Simulation summary

In2GaAl2Sb5 [Imm2]
functional: GGA-PBEsol
hole mass (harmonic mean over directions): 0.059 m_e

ordered Ga₀.₅Al₀.₅N [P3m1], ε_biax = +0.75% in the (112̄0) plane
functional: HSE06@PBE
computed band gap: 3.84 eV

Lu₂CdS₄ thiospinel, ε_biax = +0.8% in the (001) plane
functional: r2SCAN meta-GGA
energy relative to the unstrained cell: 0.628 meV/atom
mean in-plane stress, positive in tension: 0.615 GPa

ordered Zr₀.₇₅Ti₀.₂₅S₂ [Amm2], under an applied pressure of 4.5 GPa
functional: DFT-LDA
computed band gap: 0.38 eV

TaNb₄CN₄ [P6̄m2]
functional: r2SCAN meta-GGA
density of states within about 0.2 eV of the Fermi level: 0.282 states/eV per atom

Cr₂Nb₃N₅ [P6̄m2]
functional: PET-OMat-S (machine-learned potential)
volume: 10.1 Å³/atom

Ge₂Bi₂Te₅ [Cm]
functional: HSE06 hybrid DFT
computed smallest direct gap: 0.540 eV

ordered Hf₀.₄Zr₀.₆S₂, two-dimensional (2D) nanosheet, strained +1.2% along both in-plane axes
functional: GGA-PBE
remark: without LO-TO splitting
highest zone-center phonon frequency: 321 cm-1

ordered Hf₀.₅Zr₀.₅ReSi [Amm2], -0.75% uniaxial deformation along [100]
functional: GGA-PBEsol
computed band gap: 0.00 eV

BiSbTe3, sheet, -1.5% biaxial strain in its plane
functional: HSE06@PBE
ionization energy: 5.05 eV

CoNiSi₄ [C2/m], shear strain of +6.75% between the [010] and [001] directions
functional: GGA-PBEsol
computed band gap: 0.00 eV

CrTiNbN₃ [P3m1]
functional: PET-OMat-S (machine-learned potential)
lowest optical phonon at the zone centre (negative if imaginary): 89.34 cm⁻¹

Ca₃FeF₈ [Cmcm]
functional: PBE+U
lattice constant a: 7.033 Å
lattice constant b: 14.54 Å
lattice constant c: 7.203 Å

K2Ag2SeTe [P4mm], +0.8% uniaxial strain along [001]
functional: HSE06@PBE
computed smallest direct gap: 1.413 eV

TiW₄ [Fmmm], ε_biax = -0.8% in the (001) plane
functional: EAM (force field)
volume: 16.0 Å³/atom

VTiSi2 [Pmmm]
functional: GGA-PBEsol
density of states within about 0.2 eV of the Fermi level: 0.700 states/eV per atom
mean Fermi velocity: 3.812 10⁵ m/s

ordered In₁.₅Al₀.₅O₃ [R3], +0.75% uniaxial deformation along [11̄00]
functional: GGA-PBEsol
volume: 11.6 Å³/atom

Nb5C2Ge2Sn [R3m]
functional: GGA-PBEsol
density of states within about 0.2 eV of the Fermi level: 0.739 states/eV per atom

CaCdSnH₂ [P3m1]
functional: GGA-PBEsol
elastic constant C44: 24.72 GPa

ordered NiGe₀.₅Si₀.₅ [Pmm2]
functional: PET-OMat-S (machine-learned potential)
bulk modulus: 151 GPa

Ga₂NAs [Cm], ε_biax = +1% in the (001) plane
functional: r2SCAN meta-GGA
density of states within about 0.4 eV of the Fermi level: 0.052 states/eV per atom
energy relative to the unstrained cell: 1.860 meV/atom
mean in-plane stress, positive in tension: 1.850 GPa

HfTa₅C₆ [P3̄m1], uniaxial ε_[0001] = +2.4%, ε_⊥ = 0
functional: GGA-PBEsol
mean distance to the nearest neighbour: 2.244 Å
shortest distance from C to its first shell of neighbours: 2.236 Å
longest distance from C to its first shell of neighbours: 2.299 Å

NbW [P2₁/m]
functional: GGA-PBEsol
density of states within about 0.2 eV of the Fermi level: 0.676 states/eV per atom

ScSbSe2Te2 [P-6m2]
functional: PBE+D3(BJ)
density of states within about 0.2 eV of the Fermi level: 0.639 states/eV per atom

GdAuIn [P6̄2m], shear strain of +3% between the [112̄0] and [0001] directions
functional: GGA-PBE
net magnetic moment: 2.38 μB/atom

Sc7GaN8 [C2/m]
functional: GGA-PBEsol
remark: doubtful: the gap is so narrow that the bands may be crossed or inverted
computed band gap: 0.14 eV

ordered Sc₀.₅Al₀.₅N [R3m], cell parameters taken from GaAlN₂
functional: GGA-PBEsol
lowest optical phonon at the zone centre (negative if imaginary): 139.3 cm⁻¹

Zr2HfTiO8 [Immm], +1.6% biaxial strain in the (001) plane, other dimensions held
functional: GGA-PBEsol
mean distance to the nearest neighbour: 2.039 Å
shortest distance from Zr to its first shell of neighbours: 2.101 Å
longest distance from Zr to its first shell of neighbours: 2.117 Å

CuP2 [P21/c], +1% biaxial strain in the (010) plane
functional: SevenNet-l3i5+D3(BJ) (machine-learned potential)
energy relative to the unstrained cell: 1.151 meV/atom
mean in-plane stress, positive in tension: 1.182 GPa

ordered Cd₀.₆₂₅Hg₀.₃₇₅Te [Pm], ε_biax = -1.5% in the (010) plane
functional: Stillinger-Weber (force field)
volume: 33.3 Å³/atom

NaAg₃Fe₄F₁₂ [Pm]
functional: r2SCAN meta-GGA
net magnetic moment: 0.00 μB/atom

ordered Hf₀.₂₅Zr₀.₂₅Ti₀.₅Si [Pm]
functional: PET-OMat-S (machine-learned potential)
bulk modulus: 144 GPa